Q: What does rev-vdW-DF2 give for the step Si$_{3}$H$_{8}$* → SiH$_{3}$SiHSiH$_{3}$* + H* on Cp-precovered NiSi(111) (Ni/Si termination, 1.9 Cp nm⁻²) (lateral cell area: 1.54 nm²) (remark: the saddle has no imaginary mode on a rigid slab; getting through the layer probably has a higher barrier)?
A: The Si-H distance in the transition state (breaking bond) is 1.84 Å, the net Bader charge on the adsorbate in the transition state is -0.41 e and the zero-point correction to the forward barrier is -0.09 eV.